Calculated properties

[scalar-relativistic r²SCAN] an isolated pair of neutral H and Sn atoms, lowest electronic state found, spin-unrestricted: difference between the numbers of majority- and minority-spin electrons at 1.2 Å = 1, difference between the numbers of majority- and minority-spin electrons at 1.3 Å = 1, difference between the numbers of majority- and minority-spin electrons at 1.4 Å = 1
[scalar-relativistic r²SCAN] Si + Ar system (two neutral atoms in free space), lowest electronic state found, unrestricted calculation: difference between the numbers of majority- and minority-spin electrons at 2.6 Å = 2, difference between the numbers of majority- and minority-spin electrons at 2.8 Å = 2
[scalar-relativistic ωB97M-V] an isolated pair of neutral K and La atoms, lowest electronic state found, spin-unrestricted (remark: unlike r2SCAN's): difference between the numbers of majority- and minority-spin electrons at 0.35 Å = 4, difference between the numbers of majority- and minority-spin electrons at 0.4 Å = 2, difference between the numbers of majority- and minority-spin electrons at 1.4 Å = 2, difference between the numbers of majority- and minority-spin electrons at 1.5 Å = 2
[scalar-relativistic r²SCAN] I + Os system (two neutral atoms in free space), lowest electronic state found, unrestricted calculation: difference between the numbers of majority- and minority-spin electrons at 0.4 Å = 1, difference between the numbers of majority- and minority-spin electrons at 0.45 Å = 1, difference between the numbers of majority- and minority-spin electrons at 0.5 Å = 1, difference between the numbers of majority- and minority-spin electrons at 0.7 Å = 1, difference between the numbers of majority- and minority-spin electrons at 0.8 Å = 1, difference between the numbers of majority- and minority-spin electrons at 0.9 Å = 1
[scalar-relativistic r²SCAN] neutral atomic phosphorus in the gas phase, lowest-lying state identified in unrestricted calculations: net number of unpaired spins = 3, highest occupied orbital energy = -6.68 eV
[scalar-relativistic r²SCAN] He + V system (two neutral atoms in free space), lowest electronic state found, unrestricted calculation: difference between the numbers of majority- and minority-spin electrons at 1.3 Å = 5, difference between the numbers of majority- and minority-spin electrons at 1.4 Å = 5, difference between the numbers of majority- and minority-spin electrons at 1.5 Å = 5, difference between the numbers of majority- and minority-spin electrons at 1.6 Å = 5, difference between the numbers of majority- and minority-spin electrons at 1.8 Å = 5, difference between the numbers of majority- and minority-spin electrons at 2 Å = 5
[scalar-relativistic CCSD(T)] Mg + Tc system (two neutral atoms in free space), lowest electronic state found, unrestricted calculation (remark: unlike r2SCAN's): difference between the numbers of majority- and minority-spin electrons at 0.6 Å = 3, difference between the numbers of majority- and minority-spin electrons at 2.2 Å = 5
[scalar-relativistic r²SCAN] an isolated pair of neutral Lu and Ir atoms, lowest electronic state found, spin-unrestricted (remark: spin-contaminated, so the true ground state's may differ): difference between the numbers of majority- and minority-spin electrons at 1.3 Å = 0.00, difference between the numbers of majority- and minority-spin electrons at 1.4 Å = 0.00
[scalar-relativistic r²SCAN] Cu + Ta system (two neutral atoms in free space), lowest electronic state found, unrestricted calculation: difference between the numbers of majority- and minority-spin electrons at 0.8 Å = 4, difference between the numbers of majority- and minority-spin electrons at 0.9 Å = 4, difference between the numbers of majority- and minority-spin electrons at 1 Å = 4, difference between the numbers of majority- and minority-spin electrons at 1.1 Å = 4, difference between the numbers of majority- and minority-spin electrons at 1.2 Å = 4, difference between the numbers of majority- and minority-spin electrons at 1.3 Å = 4
[scalar-relativistic r²SCAN] Sc + La system (two neutral atoms in free space), lowest electronic state found, unrestricted calculation: difference between the numbers of majority- and minority-spin electrons at 1.4 Å = 4, difference between the numbers of majority- and minority-spin electrons at 1.5 Å = 4, difference between the numbers of majority- and minority-spin electrons at 1.6 Å = 4, difference between the numbers of majority- and minority-spin electrons at 1.8 Å = 4, difference between the numbers of majority- and minority-spin electrons at 2 Å = 0.00, difference between the numbers of majority- and minority-spin electrons at 2.2 Å = 0.00
[scalar-relativistic CCSD(T)] Ar + Mo system (two neutral atoms in free space), lowest electronic state found, unrestricted calculation (remark: unlike r2SCAN's): difference between the numbers of majority- and minority-spin electrons at 1.2 Å = 0.00, difference between the numbers of majority- and minority-spin electrons at 2 Å = 4
[scalar-relativistic r²SCAN] Be + N system (two neutral atoms in free space), lowest electronic state found, unrestricted calculation: difference between the numbers of majority- and minority-spin electrons at 1.2 Å = 1
[scalar-relativistic r²SCAN] Ar + Kr system (two neutral atoms in free space), lowest electronic state found, unrestricted calculation: difference between the numbers of majority- and minority-spin electrons at 0.5 Å = 2, difference between the numbers of majority- and minority-spin electrons at 0.6 Å = 2, difference between the numbers of majority- and minority-spin electrons at 0.7 Å = 2, difference between the numbers of majority- and minority-spin electrons at 0.8 Å = 2, difference between the numbers of majority- and minority-spin electrons at 0.9 Å = 2, difference between the numbers of majority- and minority-spin electrons at 1 Å = 2
[scalar-relativistic r²SCAN] an isolated pair of neutral Ne and Nb atoms, lowest electronic state found, spin-unrestricted: difference between the numbers of majority- and minority-spin electrons at 1.1 Å = 1, difference between the numbers of majority- and minority-spin electrons at 1.2 Å = 1, difference between the numbers of majority- and minority-spin electrons at 1.3 Å = 3, difference between the numbers of majority- and minority-spin electrons at 1.4 Å = 5, difference between the numbers of majority- and minority-spin electrons at 1.5 Å = 5, difference between the numbers of majority- and minority-spin electrons at 1.6 Å = 5
[scalar-relativistic r²SCAN] Sc + Sn system (two neutral atoms in free space), lowest electronic state found, unrestricted calculation: difference between the numbers of majority- and minority-spin electrons at 2.2 Å = 1
[scalar-relativistic r²SCAN] Co + Tc system (two neutral atoms in free space), lowest electronic state found, unrestricted calculation: difference between the numbers of majority- and minority-spin electrons at 0.25 Å = 2, difference between the numbers of majority- and minority-spin electrons at 0.3 Å = 0.00, difference between the numbers of majority- and minority-spin electrons at 0.35 Å = 2, difference between the numbers of majority- and minority-spin electrons at 0.4 Å = 2, difference between the numbers of majority- and minority-spin electrons at 0.45 Å = 2, difference between the numbers of majority- and minority-spin electrons at 0.5 Å = 2
[scalar-relativistic r²SCAN] Ni + Pd system (two neutral atoms in free space), lowest electronic state found, unrestricted calculation: difference between the numbers of majority- and minority-spin electrons at 0.8 Å = 0.00, difference between the numbers of majority- and minority-spin electrons at 0.9 Å = 0.00, difference between the numbers of majority- and minority-spin electrons at 1 Å = 0.00, difference between the numbers of majority- and minority-spin electrons at 1.3 Å = 0.00, difference between the numbers of majority- and minority-spin electrons at 1.4 Å = 0.00, difference between the numbers of majority- and minority-spin electrons at 1.5 Å = 2
[scalar-relativistic r²SCAN] C + Pb system (two neutral atoms in free space), lowest electronic state found, unrestricted calculation: difference between the numbers of majority- and minority-spin electrons at 1.8 Å = 2, difference between the numbers of majority- and minority-spin electrons at 2 Å = 2
[scalar-relativistic ωB97M-V] Kr + Os system (two neutral atoms in free space), lowest electronic state found, unrestricted calculation (remark: unlike r2SCAN's): difference between the numbers of majority- and minority-spin electrons at 0.35 Å = 0.00, difference between the numbers of majority- and minority-spin electrons at 2.2 Å = 2
[scalar-relativistic r²SCAN] B + Hg system (two neutral atoms in free space), lowest electronic state found, unrestricted calculation: difference between the numbers of majority- and minority-spin electrons at 0.2 Å = 1, difference between the numbers of majority- and minority-spin electrons at 0.25 Å = 1, difference between the numbers of majority- and minority-spin electrons at 0.3 Å = 1, difference between the numbers of majority- and minority-spin electrons at 0.35 Å = 1, difference between the numbers of majority- and minority-spin electrons at 0.4 Å = 1, difference between the numbers of majority- and minority-spin electrons at 0.45 Å = 1
[scalar-relativistic MP2] Se + Os system (two neutral atoms in free space), lowest electronic state found, unrestricted calculation (remark: unlike r2SCAN's): difference between the numbers of majority- and minority-spin electrons at 1.8 Å = 0.00
[scalar-relativistic LDA] O + As system (two neutral atoms in free space), lowest electronic state found, unrestricted calculation (remark: unlike r2SCAN's): difference between the numbers of majority- and minority-spin electrons at 0.2 Å = 1
[scalar-relativistic ωB97M-V] Ne + Co system (two neutral atoms in free space), lowest electronic state found, unrestricted calculation (remark: unlike r2SCAN's): difference between the numbers of majority- and minority-spin electrons at 1.5 Å = 1
[scalar-relativistic CCSD(T)] Co + Nb system (two neutral atoms in free space), lowest electronic state found, unrestricted calculation (remark: unlike r2SCAN's): difference between the numbers of majority- and minority-spin electrons at 1.1 Å = 2